First-principles data

A V_Cd center in ordered Mg0.5Cd0.5Se (P-4m2, #115) (optimal growth conditions for forming the defect) was studied in r²SCAN+rVV10 with HSE06 band edges, where its formation energy at the VBM for charge state +3 equals 1.69 eV, its formation energy at the VBM for charge state +2 equals 1.40 eV, its formation energy at the VBM for charge state 0 equals 2.79 eV, its formation energy at the VBM for charge state -1 equals 3.20 eV and its formation energy at the VBM for charge state -2 equals 4.72 eV. Within DFT-HSE06, Al_Mg-Ga_Mg in MgO is found to have a pair binding energy (isolated defects minus complex) for Fermi energy at the valence band edge of -0.41 eV, a pair binding energy (isolated defects minus complex) for Fermi energy at mid-gap of -0.41 eV, a pair binding energy (isolated defects minus complex) for Fermi energy at the conduction band edge of 0.37 eV and a pair binding energy (isolated defects minus complex) for neutral defects of 1.46 eV.